Calculated properties

MACE-MPA-0 (machine-learned potential) run on NbPt2Al3 (Pmc21) (remark: doubtful: it relaxed to a cell whose proportions differ from the given one's by over 8%) finished: G_VRH = 56.11 GPa, E_Hill = 150.3 GPa, Poisson's ratio ν_H in the Hill approximation = 0.339, polycrystalline longitudinal sound velocity = 4.782 km/s, transverse sound velocity v_t of the polycrystalline aggregate = 2.360 km/s, θ_D from the mean sound velocity = 316.4 K
PBEsol run on trigonal CsRbZrF6 (P3m1, No. 156) finished: density ρ = 4.274 g/cc, average nearest-neighbor distance = 2.225 Å, lattice parameter a = 6.236 Å, unit cell dimension c = 4.887 Å, average distance from Cs to its 12 nearest neighbors = 3.128 Å, average distance from Rb to its 12 nearest neighbors = 3.128 Å
SCAN run on tetragonal HfTiZr2O8 (I-42m, No. 121), Ti_Zr^×, 24-atom cell, μ_i = μ_i(pure element) (remark: doubtful: it includes the strain energy of another functional's geometry) finished: formation energy = 1.51 eV
PBE run on orthorhombic TaWO4 (Cmmm, No. 65), Cl_O (next to 1 Ta and 2 W), 25% Cl substitution finished: DOS within ~0.4 eV of E_F = 0.428 states/eV per atom
PBE run on (10-10) hexagonal Hf3As2S3 surface (P-62m, No. 189), slab thickness = 6.2 Å finished: electron affinity χ = 3.55 eV
PBEsol run on hexagonal Mn2IrCoGe2 (P-6m2, No. 187), Ru_Ir, substituted fraction x = 1/6 finished: lattice parameter a = 4.152 Å, unit cell dimension c = 5.157 Å, average distance from the dopant site to its 11 nearest neighbors = 2.604 Å, relative change in mean atomic volume = -0.483 %
RPBE+D3 run on Al2PCl (Pmn21), sheet, 2 layers finished: theoretical bandgap = 0.73 eV
optB88-vdW run on (010) orthorhombic PdAuSn8 surface (C222, No. 21), slab thickness = 11.5 Å (remark: doubtful: it includes the strain energy of another functional's geometry) finished: surface energy γ = 0.53 J/m²
PBE+D3(BJ) run on trigonal Zr2S2SeTe (P3m1, No. 156), S_Te^×, periodic cell with 24 atoms finished: average outward displacement of the defect's nearest neighbors = -0.105 Å, largest atomic shift in the host crystal = 0.255 Å
r2SCAN run on CsGaS2-mC16 (C2/c) finished: min. internuclear distance = 2.287 Å
PBE run on trigonal ScCuTe2 (P3m1, No. 156) (remark: doubtful: the gap is so narrow that the bands may be inverted) finished: electron band mass = 0.59 m₀
r²SCAN+rVV10 run on tetragonal Mg6Zn2BN (P4/mmm, No. 123), V_Zn^×, periodic cell with 40 atoms finished: DOS within ~0.4 eV of E_F = 0.346 states/eV per atom
PBE run on rhombohedral CsLaS2 (R-3m, No. 166), Sb_S, substituted fraction x = 1/14 finished: energy of substitution = 3.61 eV
PBEsol run on monoclinic Sc3AlIn2N6 (Cm, No. 8) finished: electron band mass = 0.30 m₀
PBE run on delafossite PdCoO2 (R-3m, No. 166) finished: DOS within ~0.4 eV of E_F = 0.341 states/eV per atom
PW91 run on (11-20) trigonal Si2GeSn surface (P3m1, No. 156), slab thickness 4.1 Å, H-passivated (remark: doubtful: it includes the strain energy of another functional's geometry) finished: surface formation energy with respect to the bulk and H2 molecules = 0.095 J/m²